{"compound": "SnSi4Ge5", "space_group": "I-4, No. 82", "method": "rSCAN", "ΔEf [eV atom⁻¹]": 0.04}